Compound  Space group  Case  Functional  Remark  Result
ZrIr2In  I4/mmm  (100) surface plane, 4.3-Å-thick slab  r2SCAN  doubtful  DOS near EF (about ±0.2 eV) 0.647 states/eV per atom
ZrAuGa  F-43m  (110) surface plane, 4.4-Å-thick slab  HSE06  -  IP 3.96 eV
YUO4  I41/amd  -  PBEsol  -  lattice parameter a 5.297 Å; c 10.56 Å
LaSnSbO6  P312  (11-20) surface, 10.7 Å film  PBEsol  -  IP 6.95 eV